First-principles data

## Si₃H₈* + Br* → SiH₃SiH₂SiH₂* + HBr* on the Si-terminated HfSi(210) surface (b < c < a)
harmonic transition-state theory on rev-vdW-DF2 results
remark: this method missed its lab check on barriers; an adsorbate has partly split; close to its periodic image, so may depend on the cell's size; a much lower path may exist; the path's real top is probably higher; only an estimate, as no saddle converged
log10 of the forward rate constant in s⁻¹ at 200 °C, per site at unit coverages: -13.2
log10 of the forward rate constant in s⁻¹ at 300 °C, per site at unit coverages: -8.3
log10 of the forward rate constant in s⁻¹ at 400 °C, per site at unit coverages: -4.9
common logarithm of the rate constant of the back reaction in s⁻¹ per site, at 300 °C and unit coverages: 2.2

## amorphous SiO₂ with 4.1×10¹⁴ F atoms/cm², etch step (*O)SiF3 + F(g) → *O• + SiF4(g) (F• breaking the last Si-O back bond, from the Si side; once the site has reacted with 2 HF), at a site where one Si atom starts bonded to F at 1.56, F at 1.57, F at 1.57, O at 1.60 Å, 1.45 nm² cell
r2SCAN+rVV10 results
remark: this method missed its lab check on barriers; no saddle was found; one patch of a glass that a learned potential made; one site of one small amorphous model; semilocal DFT tends to lower or remove radicals' barriers; the surface is metastable, as it has a lower form
ETS − EIS: 0.00 eV
overall barrier including desorption (largest rise from any state to a later one): 0.51 eV